Computed values

Task: estimate the GW (G₀W₀@PBE) result for Zn3Cd3Te3SSe2 [Cm].
Answer: calculated VBM–CBM gap 1.10 eV

Task: estimate the LDA result for Co3Fe2Si3 [Amm2].
Answer: magnetic moment per atom 0.13 μ_B/atom

Q: What does PBEsol give for a (110) slab of Cd2Ba [Imma] (8.8 Å film)?
A: The specific surface energy is 0.67 J/m^2.

Q: What does r2SCAN give for a substitutional Mg impurity at the Sc site in scandium dioxide [C2/m] (1 in 8)?
A: The calculated largest eigenvalue gap in the neighborhood of the Fermi level is 3.730 eV and the calculated energy of the lowest unoccupied state relative to the highest occupied state is 0.000 eV.

Q: What does r2SCAN give for a (100) slab of Al2GaBN4 [I-4] (10.6 Å film) (remark: doubtful: a missing or small moment may come from starting with too little spin, or none)?
A: The CBM depth below vacuum is 5.88 eV.

Task: estimate the MACE-MPA-0+D3(BJ) (machine-learned potential) result for IrSc6O12 [R-3].
Answer: K_0 161 GPa

Task: estimate the SevenNet-0 (machine-learned potential) result for Ti3PdAl2 [Cmmm] (remark: without LO-TO splitting).
Answer: highest-frequency Γ mode without LO–TO splitting 276 1/cm

Q: What does r²SCAN+D3(BJ) give for a substitutional Ag impurity at the Hg site in HgK2Cs2Sb2 [R-3m] (1 in 4)?
A: The net spin magnetization integrated over the cell is 1 μ_B and the maximum spin magnetic moment on a single atom is 0.138 μ_B.